Computed values

crystal & symmetry & case & theory & remark & result \\
\hline
surface reaction cyclo[C(CO)CHCHCHCH](ads) → cyclo[C(C)CHCHCHCH](ads) + O(ads) on Rh(211) & - & - & harmonic transition-state theory on rev-vdW-DF2 & this method missed its lab check on barriers & log10 of the rate constant of the forward reaction in s⁻¹ at 200 °C 3.8; log10 of the rate constant of the forward reaction in s⁻¹ at 300 °C 5.4; log10 of the rate constant of the forward reaction in s⁻¹ at 400 °C 6.5; log10 of the backward rate constant in site⁻¹ s⁻¹ at 300 °C and unit coverages 3.6; log10 of the reactive uptake coefficient per gas-surface collision at T = 300 °C 0.0 \\
clean Cu(111) & - & C atom (bonded to 2 H, C and S) of intact adsorbed EtSH, θ = 1.14 nm⁻² & RPBE ΔSCF on r2SCAN+rVV10 geometries & not checked against measurements & core-level C 1s binding-energy shift (relative to C bonded to 2 H, C and S in gaseous EtSH, after adding the adsorbate-free surface's work function) -1.45 eV \\
bare Ru(0001) compared with AlN(0001) (0.75 ML NH$_{2}$ and 0.25 ML NH$_{3}$ on the top-layer Al sites) & - & initial uptake of bis(cyclopentadienyl)ruthenium with no inhibitor, precursor partial pressure 10 Pa & transition-state theory on optB88-vdW//r2SCAN+rVV10 (no better than guessing on published processes) & r2SCAN+rVV10 missed its lab check on sticking probabilities; first steps on ideal surfaces, not a film's selectivity; this approach missed its lab check on selectivity; uptake on Ru(0001) may be too high & orders of magnitude by which uptake on Ru(0001) is faster than on AlN at 150 °C 36.4; orders of magnitude by which uptake on Ru(0001) is faster than on AlN at 250 °C 30.1; orders of magnitude by which uptake on Ru(0001) is faster than on AlN at 350 °C 25.8 \\
P at the Σ3 (111)[1-10] symmetric tilt grain boundary in bcc Mo & - & 1.45 solute atoms per nm² & r2SCAN & this method missed its lab check & segregation energy at the most favorable segregation site, referenced to the lowest-energy bulk Mo site (negative means segregation is favorable) -1.83 eV \\
IGZO & No. 160 & tungsten substitutional on zinc (W$_{\mathrm{Zn}}$) & HSE06 & - & ZPL position for hole capture by a center of charge +3 2.20 eV; relaxation energy for hole capture in charge state +3 1.22 eV; avg. phonon energy (h⁺ capture at q = +3) 77 meV; lower limit of the Huang-Rhys parameter for hole capture at q = +3 15.8; classical barrier height E$_{b}$ for nonradiative h⁺ capture at q = +3 0.20 eV; peak photon energy emitted if hole capture by the +3 charge state is radiative 0.98 eV \\
additional molybdenum atom in the amorphous Ga$_{2}$O$_{3}$ matrix & - & q = +5, midgap Fermi level, mean over the most stable site in each supercell & r2SCAN+rVV10 on r2SCAN geometries & not checked against measurements; a learned potential made the glass & solution energy referenced to bulk Mo -1.65 eV; dissolution energy with respect to a free Mo atom -7.63 eV \\
4H-carborundum & - & niobium substitutional on silicon (Nb$_{\mathrm{Si}}$), Si(k) site, total magnetization 0 μ_B (q = +1) and 1 μ_B (q = 0) & HSE06 & such values missed their lab check & luminescence band width at 0 K for capture of an electron by the defect with charge +1 0.34 eV; full width at half maximum of the emission band at 0 K for hole capture at charge 0 0.36 eV \\
the gas-phase reaction Nb(O)Me3 → Nb(O)Me2 + Me & - & - & CCSD(T)//PBE0-D3(BJ) & not checked against measurements; a structure keeps a stray imaginary mode & DH_298 (bond dissociation enthalpy) 303.0 kJ/mol \\
H$_{3}$O⁺-assisted cleavage of the Ge–O bond by HF in water for the Ge(OH)$_{3}$-OGeH$_{3}$ cluster model of GeO$_{2}$ & - & with 3 extra water molecules treated explicitly, 1 mol L⁻¹ preassembled etchant, via an associative pathway & ωB97M-V/SMD//B3LYP-D4 & this method missed its lab check & gas-phase electronic energy term in the Gibbs free energy barrier ΔG‡ at 25 °C -88.8 kJ/mol; continuum solvation contribution to the Gibbs energy of activation at 25 °C 55.1 kJ/mol; zero-point energy contribution to the Gibbs free energy of activation at 25 °C 10.3 kJ/mol; finite-temperature enthalpy correction to the Gibbs free energy barrier (without ZPVE) at 25 °C -3.3 kJ/mol; -TΔS term in the Gibbs free energy barrier at 25 °C 64.3 kJ/mol \\
La$_{2}$Zn$_{5}$Sn & No. 63 & r²SCAN geometry, a < c < b setting & HSE06 & - & areal ballistic conductance for transport normal to the (001) plane 0.270 ×10¹⁵ S/m²; areal ballistic conductance for transport normal to the (100) plane 0.346 ×10¹⁵ S/m²; areal ballistic conductance for transport normal to the (010) plane 0.189 ×10¹⁵ S/m²; areal ballistic conductance for transport normal to the (110) plane 0.338 ×10¹⁵ S/m²; areal ballistic conductance for transport normal to the (101) plane 0.332 ×10¹⁵ S/m²; areal ballistic conductance for transport normal to the (011) plane 0.256 ×10¹⁵ S/m² \\
the gas-phase dissociative electron attachment e⁻ + MoF5(SMe) → MoF5 + SMe⁻ & - & - & B2GP-PLYP-D3(BJ)//ωB97X-D3(BJ) & not checked against measurements & thermochemical reaction threshold ΔE(0 K) -0.11 eV \\
Si$_{2}$N$_{2}$O in the amorphous state & - & reaction Si-N + NH3 → Si-NH2 + H-N of one molecule with one Si-N bond, product of attack at the Si of one SiN4 unit, on a typical 1.72 Å bond whose leaving N was shared by 3 Si at 118° and 128° to it & r2SCAN+rVV10 & a learned potential made the glass; other bonds change too; the attacked bond doesn't fully break & net charge on the attacked Si by Bader partitioning 3.10 e; atoms-in-molecules (AIM) net charge of the leaving nitrogen -2.04 e; partial charge (Bader) on the molecule's N -1.65 e; AIM charge on the hydrogen atom being transferred 0.48 e \\
SiCl$_{4}$/anatase TiO$_{2}$(101) adsorption system with a bare substrate & - & molecular adsorbate, areal density 0.86 nm⁻² & RPA+rSE@PBEsol//r2SCAN+rVV10 & not checked against measurements; at best metastable, as a reacted form is lower in r2SCAN+rVV10 & binding energy to the surface (negative if bound) -0.73 eV \\
W at the coincidence interface of Rh(111) with Si-terminated 3C-SiC(111) & - & one solute atom per 0.75 nm², matched at 4:3 surface cells, rotated by 30°, SiC strained by 0.7% and 0.7% & r2SCAN & not checked against measurements; an idealized interface, with no sites tried inside the SiC; the conductor would break within itself first & fracture-surface segregation energy of a solute in Rh, from a bulk substitutional site to the Rh fracture surface, negative if bound -0.37 eV \\
organosilicate glass (SiCOH) with 25% of its bridges as Si-CH$_{2}$-Si (Si$_{32}$C$_{16}$O$_{48}$H$_{32}$ model) & - & reaction Si-O + NH3 → Si-NH2 + H-O of one molecule with one Si-O bond, product of attack on a representative 1.62 Å Si–O bond, attacked Si initially coordinated by 4 O, leaving O by 2 Si at 144° to that bond & r2SCAN+rVV10 & the glass is a bond-switching model & net charge on the attacked Si by Bader partitioning 3.24 e; atoms-in-molecules (AIM) net charge of the leaving oxygen -1.51 e; partial charge (Bader) on the molecule's N -1.60 e; AIM charge on the hydrogen atom being transferred 0.68 e \\
a regular Zn-O bond near the interface of amorphous HfO2 on amorphous InGaZn4O7 & - & 0.2 Å into the amorphous HfO2 from interface 1, total charge 0, reaction: among the atoms of Zn-O + H2O, a step that breaks O-Hf and O-H and forms Ga-O, Zn-O, Zn-O, O-Hf and O-H & r2SCAN & one path at one site in one model; not checked against measurements & formation energy of the initial state from the neutral site and gas-phase H$_{2}$O -0.26 eV \\
corundum (aluminum(III) oxide) & - & phosphorus substitutional on aluminum (P$_{\mathrm{Al}}$) & DD-RSH-CAM & - & nearest-neighbour P–O distance, charge state +2 1.67 angstrom; distance of the P atom from the lattice site, charge +2 0.11 angstrom; nearest-neighbour P–O distance, charge state 0 1.67 angstrom; distance of the P atom from the lattice site, charge 0 0.33 angstrom; nearest-neighbour P–O distance, charge state -2 1.92 angstrom; distance of the P atom from the lattice site, charge -2 0.88 angstrom \\
amorphous In-Ga oxide (In:Ga = 1:5) & - & O atom (bonded to 1 In and 2 Ga; 3.92 Å from the defect) at interstitial H (charge -1; as H on metal; nearest metals Ga at 1.6 Å, In at 2.5 Å, Ga at 3.0 Å, Ga at 3.2 Å and Ga at 3.5 Å) & r2SCAN & such values missed their lab check; a learned potential made the glass; usually not the lowest form at this charge & ¹⁷O quadrupolar coupling constant C_Q 6.34 MHz; quadrupole asymmetry parameter η 0.16 \\
A15 Mo$_{3}$Pt & No. 223 & at the r2SCAN equilibrium geometry & r2SCAN+SOC + Boltzmann transport with a constant mean free path & the same calculation in r2SCAN missed its lab check; the lattice has imaginary phonons at 295 K in one or more functionals & effective carrier density derived from the magnitude of the averaged Hall coefficient at 295 K 20.3 ×10²² cm⁻³; μ$_{Hall}$/ℓ (T = 295 K, MFP ℓ in nm) 0.302 cm²/Vs \\
amorphous Ga-Zn oxide (Ga:Zn = 1:5) & - & Zn atom (bonded to 4 O; 3.45 Å from the defect) at interstitial H (charge +1; as a hydroxyl; nearest metals Zn at 2.4 Å, Zn at 2.6 Å, Zn at 2.6 Å, Zn at 2.6 Å and Zn at 2.7 Å) & r2SCAN & not checked against measurements; a learned potential made the glass; without the cell's charged background, about 0.2 eV higher per unit of positive charge; with the core hole its sign may differ & initial-state Zn 1s core-level binding energy shift relative to the Zn average in the defect-free film 0.58 eV; initial-state Zn 1s core-level binding energy shift relative to the same atom in the defect-free structure -0.01 eV \\
Ga$_{2}$O$_{3}$ in the amorphous state & - & Ga atom (with a share of the trapped electrons; neighbours O at 1.90, 1.96 and 1.99 Å; nearest metal Ga at 2.49 Å; 1.62 Å from the defect) at an O vacancy (charge 0; the missing O was bonded to 3 Ga; nearest metals Ga at 1.6 Å, Ga at 1.6 Å, Ga at 3.0 Å, Ga at 3.1 Å and Ga at 3.8 Å) & HSE06 on r2SCAN geometries & such values missed their lab check; a learned potential made the glass & ⁷¹Ga QCC (C_Q) -26.0 MHz; quadrupole asymmetry parameter η 0.28 \\
Ta(NH)Br$_{2}$*-to-Ta(HBr)NBr* step on an ε-TaN(10-11) slab terminated by N atoms & - & - & RPBE//rev-vdW-DF2 & this method puts whole depositions too far uphill & surface reaction energy ΔE, each adsorbate in its own cell 2.18 eV \\
dissociative ionization of gaseous Cr(CO)$_{3}$ by electron impact to give Cr(CO)$_{2}$ + CO⁺ + 2 e⁻ & - & - & r2SCAN-D4//ωB97X-D3(BJ) & not checked against measurements; a ground state's spin is unsure & thermochemical reaction threshold ΔE(0 K) 15.26 eV \\
indium triphosphide & No. 166 & at the r2SCAN equilibrium geometry & PBEsol & - & ⟨v$_{F}$⟩ 5.49 ×10⁵ m/s \\